Task: estimate the LC-ωPBE-D3(BJ)/SMD//B3LYP-D4 result for the aqueous cleavage of the Si-F bond of Si(OSiH3)3-F (a cluster model of fluorinated SiO2) by water (helped by NH4⁺) (3 further explicit waters, etchant at 1 mol/L, associative path) (remark: this method missed its lab check).
Answer: free energy of activation ΔG_act (25 °C, max. rise from reactants or any prior minimum) 80.0 kJ mol⁻¹ and log10(k_Eyring/s⁻¹) per bond at 25 °C with 1 mol/L etchant -1.2

Q: What does HSE06 give for Hg on Ge's site in diamond-cubic Ge [Fd-3m] (net spin 2 μB at charge 0 and 1 μB at charge -1) (remark: the spin is unsure; less sure for a partly filled level; depends on the cell's size; a real capture probably passes through an excited state; such barriers missed their lab check, and real ones can be far lower)?
A: The ΔEb for e⁻ capture (Marcus), initial charge state 0 is 2.30 eV and the ΔEb for h⁺ capture (Marcus), initial charge state -1 is 0.11 eV.